Task: estimate the r²SCAN+rVV10 result for Mo3 adsorbed on CH3-terminated α-cristobalite SiO2(101) (4.9 Si-CH3/nm²) (lowest heaped or upright form).
Answer: shortest Mo-Mo distance within the cluster 2.15 Å, shortest distance to a surface H atom 2.34 Å, net Bader charge on the cluster 0.22 e, net Hirshfeld spin moment on the cluster 1.7 μB and adhesion energy against the free cluster frozen in this shape (positive if bound) 1.03 eV